{"compound": "BiScKCsTe4", "space_group": "P2/m, No. 10", "method": "DFT (LDA)", "formation energy per atom [eV atom⁻¹]": -1.00}
{"compound": "Hf2C", "space_group": "Fd-3m", "method": "DFT-HSE06", "remark": "doubtful: it includes the strain energy of another functional's geometry", "formation energy per atom [eV atom⁻¹]": -0.81}
{"compound": "CoNi3Cu2 intermetallic", "space_group": "P2/m, No. 10", "method": "DFT-PBEsol", "formation energy per atom [eV atom⁻¹]": 0.05}
{"compound": "W2VSi6 (tungsten vanadium silicide)", "space_group": "Fmmm, No. 69", "method": "DFT-PBEsol", "formation energy per atom [eV atom⁻¹]": -0.48}
{"compound": "Ni2AuGa intermetallic", "space_group": "P4/mmm, No. 123", "method": "DFT-PBEsol", "formation energy per atom [eV atom⁻¹]": -0.26}
{"compound": "NbW2RuN4", "space_group": "P3m1", "method": "AM05", "remark": "doubtful: it includes the strain energy of another functional's geometry", "formation energy per atom [eV atom⁻¹]": -0.34}
{"compound": "Pt2SnTiS7Te", "space_group": "Cm, No. 8", "method": "r2SCAN+D3(BJ)", "formation energy per atom [eV atom⁻¹]": -0.72}
{"compound": "Sr2IrCuN2 (strontium iridium copper nitride)", "space_group": "Pmmm, No. 47", "method": "DFT-PBEsol", "formation energy per atom [eV atom⁻¹]": -0.55}